With PBEsol ΔSCF on r²SCAN+rVV10 geometries, we obtain for a Cl atom (bonded to B; accepting an H bond from O; one of 2 alike) of intact adsorbed BCl3 on OH-terminated m-HfO2(001) (7.6 bridging OH nm⁻²) (coverage 0.95 per nm²) (remark: not checked against measurements) a chemical shift ΔE_b of the chlorine 2p3/2 binding energy relative to chlorine bonded to boron in BCl3 vapour of -2.55 eV.